{"formula": "SrFCl", "sg": "P4/nmm", "xc": "LDA", "a-axis lattice constant [angstrom]": 4.027, "c lattice constant [angstrom]": 6.807, "volumetric mass density [g cm⁻³]": 4.275, "nearest-neighbor distance averaged over all atoms [angstrom]": 2.628, "expt.": "a = 4.129 Å (PbFCl type)"}
{"formula": "ordered In0.25Ga0.25Al0.5Sb0.25As0.75", "sg": "Amm2, no. 38", "xc": "MACE-MPA-0 (machine-learned potential)", "Hill shear modulus [GPa]": 27.32, "Young's modulus (Voigt–Reuss–Hill average) [GPa]": 71.13}
{"formula": "TiCoGe2", "sg": "Pmn21, no. 31", "xc": "PBEsol", "calculated bandgap energy [eV]": 0.00}
{"formula": "SrLaAuSi3", "sg": "Amm2, no. 38", "xc": "PET-MAD-S 1.6 (machine-learned potential)", "bulk modulus K [GPa]": 70}
{"formula": "Sr2Ti2Sb2OF2", "sg": "I4/mmm", "case": "on the lattice of Sr2Ti2As2OF2", "xc": "LAK", "average DOS within approximately ±0.2 eV of the Fermi level [states/eV per atom]": 0.388}
{"formula": "Co4SiGe3", "sg": "Cm", "xc": "r2SCAN+rVV10", "average DOS within approximately ±0.2 eV of the Fermi level [states/eV per atom]": 0.463}
{"formula": "CaNi2O4", "sg": "I41/a, no. 88", "case": "ε_biax = +3.6% in the (001) plane", "xc": "PBEsol", "largest atomic spin magnetic moment [Bohr magnetons]": 0.649, "strain energy Es [meV atom⁻¹]": 15.20, "average in-plane stress (tensile positive) [GPa]": 6.144}
{"formula": "PtCoOSe", "sg": "R3m, no. 160", "case": "[1-100] axis strained uniaxially by +2.25%", "xc": "PBE", "remark": "doubtful", "average DOS within approximately ±0.2 eV of the Fermi level [states/eV per atom]": 0.439}